Computed values

formula  case  theory  remark  result
TS geometry for migration of atomic oxygen into Ru(10-10)  the most weakly bound atom of an adsorbed layer of 4.3 O atoms/nm² (3 per cell), with the others left on the surface, between its most stable site up to 2.15 Å deep and that 2.15 to 4.3 Å deep  rev-vdW-DF2  -  O z-coordinate relative to the top atoms of the clean slab (positive towards vacuum) -3.39 Å; distance between O and the closest Ru atom 1.88 Å; nearest-neighbor O–O distance between this atom and the rest of the layer 4.98 Å; Bader effective charge of O -0.93 e
transition state for diffusion of O into the Mo/Si-terminated tetragonal MoSi2(110) surface  the most weakly bound atom of an adsorbed layer of 9.3 O atoms/nm² (5 per cell), with the others left on the surface, between its most stable site up to 2.15 Å deep and that 2.15 to 4.3 Å deep  rev-vdW-DF2  the saddle leads to a state with a displaced host atom  O z-coordinate relative to the top atoms of the clean slab (positive towards vacuum) -1.93 Å; distance between O and the closest Si atom 1.68 Å; distance between O and the closest Mo atom 2.07 Å; nearest-neighbor O–O distance between this atom and the rest of the layer 3.62 Å; Bader effective charge of O -1.56 e